Simulation summary

| compound | symmetry | method | result |
|---|---|---|---|
| YIrCuSi2 | I-4m2 | r²SCAN | ρλ figure of merit along the worst transport axis 16.6 ×10⁻¹⁶ Ω m² |
| Sc3Hf5As8 | R-3m | r²SCAN | ρλ figure of merit along the worst transport axis 16.4 ×10⁻¹⁶ Ω m² |
| V₃Cr₃As₂ | R32, no. 155 | r²SCAN | ρλ figure of merit along the worst transport axis 11.3 ×10⁻¹⁶ Ω m²; transport spin polarization -2 % |
| YScPd4Ga2 | P-6m2 | r²SCAN | ρλ figure of merit along the worst transport axis 21.2 ×10⁻¹⁶ Ω m² |